DFT results

amorphous HfO2 surface with F at an areal density of 6.7 atoms/nm², F atom (bonded to 4 Hf of the surface) of reacted NF3 (split into NO (with O from the slab, with no bond to the surface) and 3 × F (on Hf)), coverage 0.84 per nm²
functional: HSE06 ΔSCF on r²SCAN+rVV10 geometries
remark: not checked against measurements; one small patch, and a learned potential made the glass; the surface is metastable, as it has a lower form; other products may be lower
core-level F 1s binding-energy shift (relative to F bonded to N in gaseous NF3): -3.64 eV